First-principles data

monoclinic NbTe$_{2}$, neutral vacancy on the Te sublattice (site 2 of 3), periodic cell with 27 atoms by DFT-PBE -> density of states N(E) averaged over approximately E$_{F}$ ± 0.4 eV 0.463 states/eV per atom
wurtzite SiGe (P63mc), As substituting for Ge, 1 in 18 by GFN1-xTB (tight binding) -> calculated maximum gap around the Fermi energy 0.523 eV, calculated E$_{LUMO}$ − E$_{HOMO}$ 0.000 eV; vs measured: Si0.5Ge0.5 (alloy, amorphous): optical gap = 1.45 eV (film, hydrogenated a-Si,Ge:H, about 50 at.% Ge, glow discharge, Tauc plot)
CdHg$_{3}$Te$_{4}$ (P-43m, No. 215), substitutional As on the Te site, with 12.5% arsenic by DFT (LDA) (remark: doubtful) -> total magnetic moment per cell 0.002 μ_B, highest spin moment of any atom 0.000 μ_B
VCr2AlO6 (R3) by PBE+U (remark: not the ground state) -> net spin moment 0.8 μB per atom
LiBi (P4/mmm), (110) surface, 7.1 Å film by DFT-PBEsol (remark: doubtful) -> work function Φ 4.3 eV
GeO$_{4}$Sn (0 1 0) surface (P2$_{1}$/c, No. 14), 9.8 Å thick layer by DFT-PBE -> calculated min. direct gap 1.144 eV
Ag$_{12}$SbSn$_{3}$ (Pmm2, No. 25) by SevenNet-l3i5 (machine-learned potential) -> shear modulus (VRH average) 10.15 GPa, Young's modulus (Voigt–Reuss–Hill average) 29.17 GPa, ν$_{H}$ 0.438
Ba2SrPt3Sb3 (R32), (10-10) surface, 4.5 Å film by DFT-PBEsol -> work function Φ 3.2 eV
C$_{2}$GeSi$_{3}$ (1 0 0) surface (Imm2, No. 44), 9.7 Å thick layer by DFT-r2SCAN -> conduction band minimum below the vacuum level 4.8 eV
HfO$_{6}$Sr$_{2}$Zr (I4/m, No. 87) by DFT-PBEsol -> CBM effective mass 0.66 mₑ
cotunnite (Cl$_{2}$Pb) (Pnma, No. 62), neutral vacancy on the Cl sublattice (3-fold site), 24-atom host supercell, Cl-rich regime by r2SCAN+rVV10 (remark: doubtful: it includes the strain energy of another functional's geometry) -> defect formation enthalpy ΔH$_{f}$ 3.7 eV
Bi$_{2}$Sb$_{2}$Se$_{3}$Te$_{3}$ (Cm, No. 8), atomically thin sheet, 1L by r2SCAN+D3(BJ)-ATM -> cleavage energy 0.3 J m-2
Ba3Sr (Fm-3m), (110) surface, 10.3 Å film by rSCAN -> density of states N(E) averaged over approximately E$_{F}$ ± 0.2 eV 1.275 states/eV per atom
Zn4SeSTe2 (P-42m, No. 111) by DFT-PBEsol -> volume 24 A^3/atom
AuCdLi$_{2}$ (Fm-3m, No. 225), substitutional Ga on the Cd site, sublattice concentration 1/8 by DFT-r2SCAN -> substitutional energy 0.1 eV
PtPdSi (I-4m2), neutral Pd vacancy, 24-atom cell, from the pure elements by DFT-PBEsol -> defect formation enthalpy ΔH$_{f}$ 1.7 eV
C$_{2}$HfNb (Pmmn, No. 59), neutral vacancy on the Nb sublattice, 32-atom host supercell, chemical potentials taken from the elemental phases by DFT-PBE -> defect formation enthalpy ΔH$_{f}$ 6.2 eV
rock-salt BaTe (Fm-3m), (110) surface, 14.7 Å film by DFT-HSE06 -> calculated electronic band gap 2.0 eV
NbGe3 (Pm-3n), neutral Ge-on-Nb antisite, 32-atom cell, Nb-rich by DFT-PBE -> defect formation enthalpy ΔH$_{f}$ 0.4 eV
Si$_{4}$TiZr (1 1 0) surface (F222, No. 22), 6.4 Å thick layer by DFT-PBEsol -> work function Φ 4.0 eV
GeSi$_{3}$W$_{2}$ (Amm2, No. 38) by DFT-PBEsol (remark: doubtful) -> density of states N(E) averaged over approximately E$_{F}$ ± 0.2 eV 0.120 states/eV per atom
AsGa$_{2}$N (11-20) surface (P3m1, No. 156), 3.6 Å thick layer by DFT-PBE -> conduction band minimum below the vacuum level 3.3 eV
Ge$_{3}$S$_{2}$Se$_{2}$Sn (Pm, No. 6), atomically thin sheet, 1L by HSE06@PBE -> calculated min. direct gap 1.845 eV
Al$_{3}$Ga$_{2}$In$_{3}$NP$_{7}$ (Cm, No. 8) by DFT-r2SCAN (remark: doubtful: it includes the strain energy of another functional's geometry) -> mixing energy relative to In$_{3}$Ga$_{2}$Al$_{3}$P$_{8}$ and In$_{3}$Ga$_{2}$Al$_{3}$N$_{8}$ in the Cm structure 91.25 meV/atom